Simulation summary

FMnS₅ (P1) / r2SCAN+rVV10 (remark: doubtful: this method may have relaxed the cell to another structure than the given one) / density of states within about 0.2 eV of the Fermi level: 0.182 states/eV per atom / spin polarisation near the Fermi level: 56.27 % / largest spin moment on one atom: 4.191 μB
Pt5Zn4Ga (P4/mmm), (101) surface, 5.6 Å film / vdW-DF2 / computed band gap: 0.00 eV
BiCa₂KO₅ (Immm) / GGA-PBEsol / computed band gap: 1.34 eV
TaFeCo4 (F-43m), Nb substituting for Ta, 1 in 4 / PET-OMat-S (machine-learned potential) / substitution energy: 0.22 eV
(101̄1)-oriented Au₂Ca₄Ge surface (R3̄m), 4.3 Å thick / r²SCAN / mean distance to the nearest neighbour: 2.904 Å / distance between the film's outermost nuclei: 3.393 Å / shortest distance between two atoms: 2.845 Å
CsNa₂SbSe₄ (I4̄2m) / HSE06 / computed widest gap near the Fermi level: 2.712 eV / computed gap between filled and empty levels: 2.712 eV
C₅Ge₂Si₇ (Imm2), substitutional Sb impurity at the Ge site (SbGe), substituted fraction x = 1/4 / HSE06 / density of states within about 0.4 eV of the Fermi level: 0.063 states/eV per atom
(112̄0)-oriented CuH₆IrK₂ surface (P3̄m1), 5.6 Å thick / LDA / electron affinity: 1.75 eV
(112̄0)-oriented CaHgI₂ surface (R3̄m), 11.0 Å thick / HSE06 / mean distance to the nearest neighbour: 3.196 Å / distance between the film's outermost nuclei: 9.339 Å / shortest distance between two atoms: 2.973 Å
ZrNi2Sb (P63/mmc), Pd substituting for Ni, 1 in 16 / r2SCAN+SOC / density of states within about 0.4 eV of the Fermi level: 0.589 states/eV per atom
Nb₄O₅ (P4₂/nmc) / SCAN / density of states within about 0.4 eV of the Fermi level: 0.321 states/eV per atom
CrNaSe₂ (P3̄m1), neutral Se interstitial (Seᵢ), supercell of 36 atoms / GGA-PBEsol / computed widest gap near the Fermi level: 0.580 eV / computed gap between filled and empty levels: 0.580 eV
CaCuP₂, (100)-oriented film, approximately 10 Å thick, indexed in the ordered unit cell, with Sr on the outermost Ca sites / r²SCAN / work function: 3.73 eV
Mn4ZnGaC2 (P-6m2), (11-20) surface, 7.1 Å film / BEEF-vdW / computed band gap: 0.00 eV
(101)-oriented ScW surface (P4/nmm), 11.8 Å thick / SG4 (remark: doubtful: it includes the strain energy of another functional's geometry) / surface energy: 2.25 J/m2
Co₃Cr (Pm3̄m), substitutional Nb impurity at the Cr site (NbCr), substituted fraction x = 1/8 / MS1 / density of states within about 0.4 eV of the Fermi level: 0.784 states/eV per atom / spin polarisation near the Fermi level: -17.14 % / largest spin moment on one atom: 1.309 μB
(100)-oriented Si₃Sn surface (Pmmn), 6.0 Å film with H-terminated surfaces / HSE06 / electron affinity: 3.06 eV
Ga₂Po₂Te₂Zn (C2) / PET-MAD-S 1.6 (machine-learned potential) / formation energy: -0.36 eV/atom
Zr2CS MAX phase (P63/mmc), (11-20) surface, 5.1 Å film / GGA-PBEsol / surface energy: 2.43 J/m2
SeTeW (Pmmn) / r2SCAN+rVV10 / lattice constant a: 3.419 Å / lattice constant b: 13.87 Å / lattice constant c: 5.917 Å
(010)-oriented Cl₂F₄Rb₂W surface (C2/m), 9.2 Å thick / r²SCAN / electron affinity: 2.80 eV
BiCu₂Sc₂ (P4/mbm), neutral Sc vacancy (VSc), 30-atom supercell, elemental reference states / HSE06 (remark: doubtful: it includes the strain energy of another functional's geometry) / formation energy: 2.98 eV
AgInTi (P6₃/mmc) / GGA-PBEsol / density of states within about 0.2 eV of the Fermi level: 0.946 states/eV per atom / shear modulus (Hill average): 49.57 GPa / Young's modulus (Hill average): 129.6 GPa / elastic constant C11: 198.7 GPa / elastic constant C12: 100.8 GPa / elastic constant C13: 58.19 GPa
Ga₂LaRh₃ (P6/mmm), substitutional Hg impurity at the Ga site (HgGa), x_Hg = 16.7% / LDA / density of states within about 0.4 eV of the Fermi level: 0.522 states/eV per atom